According to MACE-MPA-0 (machine-learned potential), the neutral point defect Al_Nb (site 1 of 2) in Nb4AlC2P in P-6m2, hexagonal (32-atom cell, from the pure elements) has a defect formation energy of 2.20 eV. According to r2SCAN+SOC, the neutral point defect La_Pt (site 1 of 3) in La2Pt4GeSi3 in P-4m2, tetragonal (30-atom cell, from the pure elements) has a defect formation energy of 2.59 eV. According to PBEsol, a neutral Al-on-As antisite (site 3 of 7) in Ga7AlAs7Sb in R3m (48-atom cell, from the pure elements) (remark: doubtful) has a defect formation energy of 3.20 eV. At the r2SCAN+SOC level, the neutral point defect Ge_Pt (5-fold site) in La2Pt3InGe4 in P-4m2, tetragonal (30-atom cell, from the pure elements) (remark: doubtful: it includes the strain energy of another functional's geometry) shows a defect formation energy of 2.11 eV. According to r²SCAN, the neutral point defect V_P (site 1 of 4) in Al3NP2 in P3m1, trigonal (48-atom cell, from the pure elements) has a defect formation energy of 3.21 eV. At the PBEsol level, the neutral point defect V_Ti (site 2 of 2) in Ti2WNb2C5 in R3m, rhombohedral (40-atom cell, from the pure elements) shows a defect formation energy of 7.14 eV. According to PET-MAD-S 1.6 (machine-learned potential), the neutral point defect Zr_Pd in ZrPdSb in Pnma, orthorhombic (24-atom cell, from the pure elements) has a defect formation energy of 1.27 eV. At the PBEsol level, the neutral point defect V_Se in Cd4S3Se in P-4m2, tetragonal (32-atom cell, from the pure elements) shows a defect formation energy of 2.72 eV. At the rVV10 level, a neutral I interstitial in TiBr2I in Amm2 (32-atom cell, from the pure elements) shows a defect formation energy of 0.89 eV. At the PBEsol level, the neutral point defect As_Ga (next to 3 As and 1 Sb) in InGaAsSb in P1, triclinic (32-atom cell, from the pure elements) shows a defect formation energy of 1.42 eV. At the PBEsol level, a neutral Zn-on-Al antisite in Zn2CrAl3O8 in R-3m (28-atom cell, from the pure elements) shows a defect formation energy of 4.73 eV. According to rMS-RPBEl, the neutral point defect V_Ni (site 2 of 3) in ScNi7 in P-6m2, hexagonal (24-atom cell, Sc-rich) (remark: doubtful: it includes the strain energy of another functional's geometry) has a defect formation energy of 0.90 eV. According to optB86b-vdW, the neutral point defect Y_i in YLuF6 in Fm-3m, cubic (32-atom cell, from the pure elements) (remark: doubtful: it includes the strain energy of another functional's geometry) has a defect formation energy of 2.56 eV. According to MACE-MPA-0 (machine-learned potential), the neutral point defect V_Nb (next to 5 Nb and 3 Rh) in Nb4Rh in R-3m, rhombohedral (35-atom cell, Nb-rich) has a defect formation energy of 2.65 eV. At the PET-MAD-S 1.6 (machine-learned potential) level, the neutral point defect V_Al in Sr2AlGeAs in P-1, triclinic (30-atom cell, from the pure elements) shows a defect formation energy of 1.06 eV. At the HSE06 level, the neutral point defect V_Ge (site 5 of 5) in Ge5Se2Te3 in Cm, monoclinic (30-atom cell, from the pure elements) (remark: doubtful: it includes the strain energy of another functional's geometry) shows a defect formation energy of 0.59 eV.